Computed values

Within r2SCAN molecular dynamics, the recoil ejection of Mo from the surface of initially clean Mo(110) with 7.2 H atoms added per nm² (Mo launched straight out along the surface normal, E$_{recoil}$ = 8.211 eV, 10×Mo-Mo + 2×Mo-H bonds, 1.11 Å under the highest atom, A = 0.84 nm², T = 0 K, one run) is found to have a strongest attractive force pulling the molybdenum atom back towards the surface of 2.81 eV/Å, an upward displacement of the Mo atom at maximum force of 0.55 Å, an ejection angle from the surface normal as the Mo clears the surface of 0 degrees, a surface-parallel component of the Mo kinetic energy at escape of 0.00 eV, a lattice kinetic energy as the departing Mo atom clears the slab of 0.32 eV and a largest displacement of any substrate atom when the molybdenum atom breaks free of the surface of 0.22 Å.